DFT results

crystal	space group	theory	effective hole mass for density of states calculations [m_e]	valence band effective density of states N$_v$ at 300 K [per cm³]	ΔE(VB1–VB2) [eV]
triclinic CuC$_4$NH$_3$I	P$\bar{1}$	r2SCAN+rVV10	3.2	1.4e+20	0.15